First-principles data

| formula | symmetry | case | method | remark | result |
|---|---|---|---|---|---|
| copper indium tungsten oxide CuInW2O8 | C2/c, monoclinic | - | optB88-vdW | doubtful: it includes the strain energy of another functional's geometry | ΔEf -2.02 eV/atom |
| In2Al4P3As3 | P3m1, trigonal | - | LDA | - | ΔEf -0.40 eV/atom |
| Ni4AgIn | Cmmm | - | MACE-MPA-0 (machine-learned potential) | - | V/N 13.5 Å³/atom |
| francium thallium niobium sulfide FrTl2NbS4 | I-42m, tetragonal | uniaxially strained by -0.8% along [110] | PBEsol | - | V/N 30.8 Å³/atom |